First-principles data

| Crystal | Symmetry | Method | D<sub>calc</sub> [g cm⁻³] | Energy above the lowest-energy combination of other phases [meV per atom] | E<sub>coh</sub> [eV/atom] | Electronic DOS g(E<sub>F</sub>) [per eV per atom] |
|---|---|---|---|---|---|---|
| Be<sub>3</sub>Fe | P6<sub>3</sub>/mmc, #194 | DFT-r2SCAN | 4.02 | 76 | 4.11 | 0.20 |